Calculated properties

* tetragonal PbGeO2 (space group P4/nmm, no. 129): r²SCAN+rVV10 average electron effective mass 0.37 m₀
* MoSSe, sheet: PBEsol (remark: doubtful) ionization potential (IP) 5.31 eV
* monoclinic Hf2TiVO8 (space group C2/m, no. 12), (001) in-plane biaxial strain of -2.4%, no out-of-plane cell relaxation: PBE magnetic moment 0.08 Bohr magnetons per atom
* trigonal Be2MnScSi2 (space group P-3m1, no. 164), at 4 GPa: LDA density of electronic states g(E) within roughly 0.2 eV on either side of the Fermi level 0.421 states/eV per atom